Crystal & Case & Theory & Remark & Change in adsorption energy from the clean surface (positive if weaker) [eV] \\
\hline
AlH(CH3)2 adsorbed on Al-terminated θ-CuAl2(001) precovered with 2.2 Me-amd per nm² & 1.83 nm² cell, Me-amd: N,N'-dimethylacetamidinate & rev-vdW-DF2 & this method missed its lab check on clean surfaces; the layer has a lower arrangement that the search missed; the clean surface's cell may differ in width & -0.48 \\
adsorbed Rh(CH$_{2}$CHCH$_{2}$)$_{3}$ on Rh(211) with preadsorbed H at 11.2 atoms/nm² & supercell area of 1.78 nm² & rev-vdW-DF2 & this method missed its lab check on clean surfaces; an adsorbed state may be short-lived; it may split as it lands & 1.77 \\
SiH$_{2}$I/C54-TiSi$_{2}$(111) (Si termination, C$_{6}$H$_{6}$ precoverage 1.7 nm⁻²) & supercell area of 1.82 nm² & optB88-vdW//rev-vdW-DF2 & the same calculation in rev-vdW-DF2 missed its lab check on clean surfaces; the clean surface's cell may differ in width & -0.20 \\
adsorbed HCO on Ru(0001) with preadsorbed O at 5.9 atoms/nm² & supercell area of 1.02 nm² & optB88-vdW//rev-vdW-DF2 & the same calculation in rev-vdW-DF2 missed its lab check on clean surfaces; an adsorbed state may be short-lived & 0.03 \\